DFT results

[HSE06 hybrid DFT] monoclinic C6H4Cl2O2 in P21/c: calculated lowest direct bandgap = 4.79 eV, calculated E_gap with SO coupling = 4.79 eV
[HSE06 hybrid DFT] trigonal RhBr3 (rhodium tribromide) in P-31c: calculated lowest direct bandgap = 2.62 eV, calculated E_gap with SO coupling = 2.57 eV